Calculations on intermetallic MgHfAgAu (F-43m, cubic) with r2SCAN yield a mean Mg Bader volume of 5.8 Å^3, a mean Hf Bader volume of 14.7 Å^3, a mean Ag Bader volume of 23.7 Å^3 and a mean Au Bader volume of 29.3 Å^3.
With r2SCAN+rVV10, we obtain for Cs2K2CdSb2 (cesium potassium cadmium antimonide) (R-3m, rhombohedral) a mean Cs Bader volume of 44.9 Å^3, a mean K Bader volume of 28.5 Å^3, a mean Cd Bader volume of 46.7 Å^3 and a mean Sb Bader volume of 66.7 Å^3.
With r2SCAN, we obtain for K(H3PO4)(H2PO4) (P21/c) a mean K Bader volume of 20.4 Å^3, a mean H Bader volume of 1.3 Å^3, a mean P Bader volume of 2.8 Å^3 and a mean O Bader volume of 18.1 Å^3.
With r2SCAN, we obtain for intermetallic AgGa6Al (P-1, triclinic) a mean Ag Bader volume of 20.3 Å^3, a mean Ga Bader volume of 19.5 Å^3 and a mean Al Bader volume of 11.9 Å^3.
With r2SCAN, we obtain for intermetallic Ba7Rh2Ag2 (P-1, triclinic) a mean Ba Bader volume of 35.9 Å^3, a mean Rh Bader volume of 41.3 Å^3 and a mean Ag Bader volume of 45.7 Å^3.
Calculations on Nb4AlSnC2 (P-6m2) with r2SCAN yield a mean Nb Bader volume of 14.3 Å^3, a mean Al Bader volume of 18.6 Å^3, a mean Sn Bader volume of 23.2 Å^3 and a mean C Bader volume of 11.3 Å^3.
Calculations on CdInNpBr6 (cadmium indium neptunium bromide) (P-31c, trigonal) with r2SCAN+U yield a mean Cd Bader volume of 17.2 Å^3, a mean In Bader volume of 33.3 Å^3, a mean Np Bader volume of 22.6 Å^3 and a mean Br Bader volume of 41.5 Å^3.
With r2SCAN, we obtain for intermetallic Y2CuSn4 (Amm2, orthorhombic) a mean Y Bader volume of 17.7 Å^3, a mean Cu Bader volume of 16.9 Å^3 and a mean Sn Bader volume of 29.7 Å^3.
With r2SCAN+U, we obtain for Sr3LaMn4O10 (strontium lanthanum manganese oxide) (Pm, monoclinic) a mean Sr Bader volume of 15.7 Å^3, a mean La Bader volume of 17.3 Å^3, a mean Mn Bader volume of 9.6 Å^3 and a mean O Bader volume of 12.9 Å^3.
With r2SCAN+rVV10, we obtain for Ti3TeSe6 (P-3m1) a mean Ti Bader volume of 9.4 Å^3, a mean Te Bader volume of 39.5 Å^3 and a mean Se Bader volume of 28.0 Å^3.
With r2SCAN, we obtain for intermetallic Zr10Bi7 (P-31m, trigonal) a mean Zr Bader volume of 18.4 Å^3 and a mean Bi Bader volume of 31.5 Å^3.
Calculations on intermetallic Ba2CuAu (Pmc21, orthorhombic) with r2SCAN yield a mean Ba Bader volume of 32.5 Å^3, a mean Cu Bader volume of 29.4 Å^3 and a mean Au Bader volume of 37.1 Å^3.
With r2SCAN, we obtain for intermetallic MoRh3Ga2 (P4/mmm, tetragonal) a mean Mo Bader volume of 13.9 Å^3, a mean Rh Bader volume of 16.0 Å^3 and a mean Ga Bader volume of 10.6 Å^3.
With r2SCAN, we obtain for BaTa2As2 (barium tantalum arsenide) (I4/mmm, tetragonal) a mean Ba Bader volume of 26.1 Å^3, a mean Ta Bader volume of 18.0 Å^3 and a mean As Bader volume of 27.4 Å^3.
With r2SCAN+U, we obtain for NaNiInCl6 (sodium nickel indium chloride) (P-31c, trigonal) a mean Na Bader volume of 9.7 Å^3, a mean Ni Bader volume of 10.2 Å^3, a mean In Bader volume of 13.6 Å^3 and a mean Cl Bader volume of 30.1 Å^3.
With r2SCAN+rVV10, we obtain for AgO2F (P21, monoclinic) a mean Ag Bader volume of 16.2 Å^3, a mean O Bader volume of 11.7 Å^3 and a mean F Bader volume of 14.0 Å^3.
Calculations on intermetallic Ca2LaPt9 (R-3m, rhombohedral) with r2SCAN yield a mean Ca Bader volume of 12.7 Å^3, a mean La Bader volume of 20.0 Å^3 and a mean Pt Bader volume of 19.8 Å^3.
Calculations on beta-Ag2Te (P21/c, monoclinic) with r2SCAN yield a mean Ag Bader volume of 19.5 Å^3 and a mean Te Bader volume of 30.2 Å^3.
With r2SCAN+U, we obtain for Ni2NaH3S2O10 (C2/m, monoclinic) a mean Na Bader volume of 9.0 Å^3, a mean Ni Bader volume of 8.9 Å^3, a mean H Bader volume of 1.4 Å^3, a mean S Bader volume of 3.5 Å^3 and a mean O Bader volume of 13.8 Å^3.
Calculations on ScRh2Si (I4/mmm) with r2SCAN yield a mean Sc Bader volume of 9.0 Å^3, a mean Rh Bader volume of 17.4 Å^3 and a mean Si Bader volume of 13.5 Å^3.
Calculations on FeB2 (iron boride) (Pmmn, orthorhombic) with r2SCAN yield a mean Fe Bader volume of 8.9 Å^3 and a mean B Bader volume of 7.0 Å^3.
Calculations on La4GeSb (P21/m, monoclinic) with r2SCAN yield a mean La Bader volume of 29.6 Å^3, a mean Ge Bader volume of 36.4 Å^3 and a mean Sb Bader volume of 43.9 Å^3.
Calculations on BiRbH2F8 (P-1, triclinic) with r2SCAN+rVV10 yield a mean Rb Bader volume of 26.0 Å^3, a mean Bi Bader volume of 11.5 Å^3, a mean H Bader volume of 1.1 Å^3 and a mean F Bader volume of 16.0 Å^3.
Calculations on AgNbAs2O8 (P-3m1, trigonal) with r2SCAN yield a mean Ag Bader volume of 18.5 Å^3, a mean Nb Bader volume of 8.8 Å^3, a mean As Bader volume of 7.5 Å^3 and a mean O Bader volume of 15.3 Å^3.
With r2SCAN, we obtain for Sc3Zr2 (C2/m) a mean Sc Bader volume of 20.4 Å^3 and a mean Zr Bader volume of 29.9 Å^3.
Calculations on Pr6N3S4Cl (Pnma, orthorhombic) with r2SCAN yield a mean Pr Bader volume of 20.2 Å^3, a mean N Bader volume of 18.8 Å^3, a mean S Bader volume of 29.9 Å^3 and a mean Cl Bader volume of 26.6 Å^3.
Calculations on intermetallic Zr2Mn3Ni4 (C2/m, monoclinic) with r2SCAN yield a mean Zr Bader volume of 13.8 Å^3, a mean Mn Bader volume of 13.0 Å^3 and a mean Ni Bader volume of 14.6 Å^3.
With r2SCAN, we obtain for Sc2AgZn (Fm-3m) a mean Sc Bader volume of 12.2 Å^3, a mean Ag Bader volume of 28.1 Å^3 and a mean Zn Bader volume of 24.6 Å^3.
Calculations on Ba5Pd2AlO11 (barium palladium aluminum oxide) (Pnma, orthorhombic) with r2SCAN yield a mean Ba Bader volume of 23.4 Å^3, a mean Pd Bader volume of 10.4 Å^3, a mean Al Bader volume of 3.4 Å^3 and a mean O Bader volume of 14.4 Å^3.
Calculations on GdCo2Ge2 (gadolinium cobalt germanide) (I4/mmm, tetragonal) with r2SCAN yield a mean Gd Bader volume of 16.8 Å^3, a mean Co Bader volume of 13.4 Å^3 and a mean Ge Bader volume of 17.5 Å^3.
Calculations on Mn3B (manganese boride) (Cmcm, orthorhombic) with r2SCAN yield a mean Mn Bader volume of 11.0 Å^3 and a mean B Bader volume of 10.0 Å^3.
Calculations on Mg5PdSn (P4/mmm) with r2SCAN yield a mean Mg Bader volume of 8.0 Å^3, a mean Pd Bader volume of 54.1 Å^3 and a mean Sn Bader volume of 55.8 Å^3.